formula; theory; ionization energy [eV]; EA [eV]
⅓ Cl + ⅓ F + ⅓ H on diamond (111) at +1.1% strain; HSE; 6.76; 1.52
(2/3 ML H + 1/3 ML I)/Si(111) under an applied strain of −2.3%; HSE; 5.16; 4.30
⅓ H + ⅓ OH + ⅓ SH on Si(111) at +2.8% strain; HSE; 5.15; 4.21
3C-SiC(111) Si face with a mixed CN/As (2:1) termination at a strain of −3%; HSE; 10.1; 8.08
⅔ CH3 + ⅓ I on Si(111) at +1.5% strain; VASP (HSE06); 4.87; 3.81
CN on the C face of 3C-SiC(111) at −1% strain; our DFT code (r2SCAN); 11.6; 9.97